Crystal; Space group; Method; Result
LiCo2Ge; I4/mmm; PBEsol; average DOS within approximately ±0.4 eV of the Fermi level 0.874 states/eV per atom
Zr4Ta4Ag3Au; #107; r²SCAN; "average DOS within approximately ±0.4 eV of the Fermi level 0.812 states/eV per atom; highest Γ-point phonon frequency of the simulation cell 195.3 1/cm; mixing energy relative to ZrTaAg and ZrTaAu in the P4/nmm structure -4.224 meV per atom"
Zr3Au6Fe2Co; #12; HSE06; "average DOS within approximately ±0.4 eV of the Fermi level 0.344 states/eV per atom; Voigt–Reuss–Hill shear modulus 68.26 GPa; Hill-averaged Young's modulus 181.0 GPa; Poisson's ratio (Voigt–Reuss–Hill average) 0.326; longitudinal sound velocity vl (polycrystalline) 4.370 km/s; vt (polycrystal) 2.221 km/s"
NbMo2AlC2; #194; PBEsol; "average DOS within approximately ±0.4 eV of the Fermi level 0.513 states/eV per atom; Voigt–Reuss–Hill shear modulus 143.2 GPa; Hill-averaged Young's modulus 357.5 GPa; C11 445.8 GPa; C12 138.1 GPa; C13 147.6 GPa"